| Formula | Symmetry | System | Functional | Result |
|---|---|---|---|---|
| ThFe4As12 (thorium iron arsenide) | Im-3 | - | DFT (r2SCAN) | G 107.7 GPa; elastic modulus 254 GPa |
| K2NaTlBi2 | Ibam | - | r²SCAN+rVV10 | E_f -0.42 eV atom⁻¹ |
| La2NiMnO6 | P21/c | - | B3LYP | calculated minimum direct energy gap 3.80 eV; ρ 6.73 g/cm³ |
| Li2AlF5 (lithium aluminum fluoride) | P-3 | - | DFT (r2SCAN) | E_f -3.50 eV atom⁻¹ |
| MnNiP (manganese nickel phosphide) | P-62m | - | DFT (PBE) | atomic volume 11.5 Å3/atom |
| LiBaP7 (lithium barium phosphide) | R3m | - | hybrid DFT (HSE06) | calculated minimum direct energy gap 2.19 eV |
| K3Na2Mg3H12 | R-3m | - | DFT (r2SCAN) | net magnetization 0.00 μB per atom |
| CsCaSb (cesium calcium antimonide) | P4/nmm | - | DFT (PBE) | E_f -0.84 eV atom⁻¹ |
| KAgSe (potassium silver selenide) | P4/nmm | start: HSE06 | G0W0@HSE06 | minimum direct G0W0 band gap (HSE06 starting point) 1.92 eV; excess of the smallest direct quasiparticle bandgap over the fundamental one in one-shot GW from HSE06 0.00 eV |
| SrRhSi (strontium rhodium silicide) | P4/nmm | - | DFT (PBE) | E_f -0.78 eV atom⁻¹ |
| TlSe-type InTlS2 | - | - | DD-r²SCANH with spin-orbit coupling | offset of the lowest direct gap above the band gap computed with DD-r²SCANH 0.00 eV |
| PbAlO3 | R3 | - | hybrid DFT (HSE06) | calculated minimum direct energy gap 1.82 eV |
| Cs2AgAs2O7 | Cm | - | DFT (r2SCAN) | atomic volume 19.8 Å3/atom |
| CsNa2Bi intermetallic | Fm-3m | - | r²SCAN+rVV10 | atomic volume 33.5 Å3/atom |
| OsO2 (osmium oxide) | I4/m | compare: structure | PBEsol against the same structure | E − E_ref (PBEsol, ref: lower-energy structure in the trial report) 89 meV per atom |
| Sr2AsI | R-3m | - | a fit to the RPA's screening (on r²SCAN's bands) | inverse screening radius 1.15 Å⁻¹ |
| Cs2PdBr4 (cesium palladium bromide) | I4/mmm | - | r²SCAN+rVV10 | mass fraction released as Br in the first step 23.1 % |
| Sr5IrPbGe (strontium iridium lead germanide) | Fmmm | - | DFT (r2SCAN) | net magnetization 0.00 μB per atom |
| CsAlC2O6 | C2 | - | DFT (PBE) | calculated E_gap 4.74 eV |
| Re3SbTe3 | P-1 | - | hybrid DFT (HSE06) | calculated E_gap 0.39 eV |
| Ba2PuNbO6 (barium plutonium niobium oxide) | C2/m | - | DFT (r2SCAN) | net magnetization 0.50 μB per atom |
| LuCuAu2Cl6 (lutetium copper gold chloride) | P-1 | - | hybrid DFT (HSE06) | calculated E_gap 3.56 eV |
| Li4SrEuPb2 intermetallic | R-3m | - | DFT (r2SCAN) | maximum local moment m_max 6.92 μ_B; magnetization 0.00 T; spin polarization ratio at the Fermi energy (absolute value) 0.0 %; energy of the lowest non-ferromagnetic order relative to the ferromagnetic state -1 meV per magnetic atom |
| LiLu2Cl6 (lithium lutetium chloride) | C2/m | - | DFT (r2SCAN) | atomic volume 24.3 Å3/atom |